Simulation summary

## In3P2SBr (space group Pmn21, #31)
r2SCAN+rVV10 results
density ρ: 4.48 g cm⁻³
signed distance to the hull of all other phases (positive above): 33 meV atom⁻¹
cohesive energy of the solid: 3.34 eV/atom

## CdCuNi2N (space group P4/mmm, #123)
anisotropic Eliashberg theory in PBEsol results
superconducting transition temperature from anisotropic Eliashberg theory: 0.0 K

## LiKGeS2 (space group P21/m, #11)
r2SCAN meta-GGA results
net spin moment: 0.0 μ_B/atom

## thorium disilicide (space group P6/mmm, #191)
r2SCAN, from the optical spectrum results
plasma frequency of the Drude term: 5.54 eV